Within PET-OMAD-S (machine-learned potential), MgNa2GeTe4 (space group I-42m) is found to have an elastic constant C44 of 7.78 GPa and a VRH Poisson's ratio of 0.330.